DFT results

Hf substituting for W in Fe2W (P63/mmc) (8.33% Hf) was studied in GGA-PBEsol (remark: doubtful), where its a equals 4.632 angstrom, its lattice constant c equals 7.673 angstrom, its average distance from the impurity site to the 16 nearest atoms equals 2.789 angstrom and its volume change per atom equals 0.952 %.
S substituting for As (site 2 of 4) in BaIn2As2 (P2/m) (1 in 16) was studied in r²SCAN, where its a equals 10.34 angstrom, its lattice constant b equals 4.371 angstrom, its lattice constant c equals 13.40 angstrom, its average distance from the impurity site to the 3 nearest atoms equals 2.755 angstrom and its volume change per atom equals 0.131 %.
Within r²SCAN, the B_{C} defect in hexagonal V4SnC2Se (P-6m2) (substitution level 1/8) is found to have an a of 3.152 angstrom, a lattice constant c of 11.98 angstrom, an average distance from the impurity site to the 6 nearest atoms of 2.114 angstrom and a volume change per atom of 0.343 %.
Within HSE, the Te_{Ti} defect in baddeleyite TiO2 (substitution level 1/16) is found to have an a of 4.838 angstrom, a lattice constant b of 4.885 angstrom, a lattice constant c of 5.082 angstrom, an average distance from the impurity site to the 7 nearest atoms of 2.178 angstrom and a volume change per atom of 2.866 %.
Within r²SCAN, Ca substituting for Mg in Mg3Ir2CuIn3 (P-62m) (1 in 9) is found to have an a of 7.646 angstrom, a lattice constant c of 3.205 angstrom, an average distance from the impurity site to the 13 nearest atoms of 3.083 angstrom and a volume change per atom of 2.174 %.
rhombohedral In2Ga5P3Sb4 (R3m) was studied in r²SCAN, where its a equals 4.227 angstrom and its lattice constant c equals 72.39 angstrom.
Ti3NbGe5Si3 (P2) was studied in r²SCAN, where its a equals 4.940 angstrom, its lattice constant b equals 8.502 angstrom and its lattice constant c equals 5.002 angstrom.
Within GGA-PBEsol, the Fe_{Co} defect (site 5 of 5) in hexagonal RuIr2Co9 (P-6m2) (with 2.78% iron) is found to have an a of 2.572 angstrom, a lattice constant c of 24.08 angstrom, an average distance from the impurity site to the 12 nearest atoms of 2.529 angstrom and a volume change per atom of -0.007 %.
The In_{B} defect in monoclinic Ga2BP3 (Cm) (substitution level 1/6) was studied in r²SCAN, where its a equals 6.397 angstrom, its lattice constant b equals 11.08 angstrom, its lattice constant c equals 6.409 angstrom, its average distance from the impurity site to the 4 nearest atoms equals 2.488 angstrom and its volume change per atom equals 4.331 %.
Within r²SCAN, D022 TiAl3 is found to have an a of 3.821 angstrom and a lattice constant c of 8.578 angstrom. In experiments on it, a = 3.85 Å (tI8).
In5GaAs6 (P3m1) was studied in r²SCAN, where its a equals 4.258 angstrom and its lattice constant c equals 21.07 angstrom.
Within r²SCAN, the Pb_{Ir} defect (site 2 of 2) in orthorhombic TaIr (Pmma) (substitution level 1/12) is found to have an a of 13.86 angstrom, a lattice constant b of 2.864 angstrom, a lattice constant c of 4.885 angstrom, an average distance from the impurity site to the 12 nearest atoms of 2.883 angstrom and a volume change per atom of 1.924 %.
tetragonal K2CdTiO4 (I-4) was studied in r²SCAN, where its a equals 5.920 angstrom.
The Mg_{Mn} defect in cubic TiMn2 (Fd-3m) (substitution level 1/16) was studied in r²SCAN (remark: doubtful), where its a equals 6.965 angstrom, its average distance from the impurity site to the 6 nearest atoms equals 2.591 angstrom and its volume change per atom equals 7.482 %.
Within r²SCAN, the In_{Ni} defect in A15 V3Ni (substitution level 1/8) is found to have an a of 4.676 angstrom, an average distance from the impurity site to the 12 nearest atoms of 2.705 angstrom and a volume change per atom of 2.629 %.
Within GGA-PBEsol, the Sn_{Sb} defect (5-fold site) in orthorhombic Sr2Rh4BiSb3 (C222) (substitution level 1/9) is found to have an a of 6.425 angstrom, a lattice constant b of 6.485 angstrom, a lattice constant c of 10.62 angstrom, an average distance from the impurity site to the 5 nearest atoms of 2.658 angstrom and a volume change per atom of 0.179 %.
Within HSE, the S_{O} defect (4-fold site) in rhombohedral Li2HfTeO6 (R3) (substitution level 1/24) is found to have an a of 5.200 angstrom, a lattice constant c of 13.90 angstrom, an average distance from the impurity site to the 4 nearest atoms of 2.362 angstrom and a volume change per atom of 3.075 %.
Within HSE, Pb substituting for Ge in rutile GeO2 (P42/mnm) (25% Pb) is found to have an a of 4.563 angstrom, a lattice constant c of 2.992 angstrom, an average distance from the impurity site to the 6 nearest atoms of 2.090 angstrom and a volume change per atom of 11.97 %.
Within r²SCAN, the Mn_{Ti} defect (site 2 of 2) in Ni3Ti-type TiPd3 (substitution level 1/12) is found to have an a of 5.515 angstrom, a lattice constant c of 8.967 angstrom, an average distance from the impurity site to the 12 nearest atoms of 2.783 angstrom and a volume change per atom of 0.052 %.
The Sb_{Cd} defect (site 4 of 4) in orthorhombic Cd4Zn3Te7 (Imm2) (substitution level 1/8) was studied in HSE, where its a equals 4.494 angstrom, its lattice constant b equals 4.486 angstrom, its lattice constant c equals 46.04 angstrom, its average distance from the impurity site to the 4 nearest atoms equals 3.069 angstrom and its volume change per atom equals 1.891 %.
Within r²SCAN, the In_{Nb} defect in palmierite-type Ba3Nb2O8 (substitution level 1/4) is found to have an a of 5.998 angstrom, a lattice constant c of 21.90 angstrom, an average distance from the impurity site to the 4 nearest atoms of 2.035 angstrom and a volume change per atom of 0.378 %.
monoclinic AsP5 (Cm) was studied in r2SCAN+D3(BJ), where its a equals 10.68 angstrom, its lattice constant b equals 3.339 angstrom, its lattice constant c equals 8.047 angstrom, its volumetric mass density equals 3.123 g/cm^3, its average nearest-neighbour interatomic distance equals 2.245 angstrom and its cell angle beta (conventional cell) equals 121.6 deg.
Within r²SCAN, the In_{Zn} defect (site 3 of 4) in trigonal Cd4Zn4S7Se (P3m1) (substitution level 1/12) is found to have an a of 4.025 angstrom, a lattice constant c of 26.46 angstrom, an average distance from the impurity site to the 4 nearest atoms of 2.665 angstrom and a volume change per atom of 1.694 %.
tetragonal VNi6Si (P4/mmm) was studied in r²SCAN, where its a equals 3.498 angstrom and its lattice constant c equals 6.955 angstrom.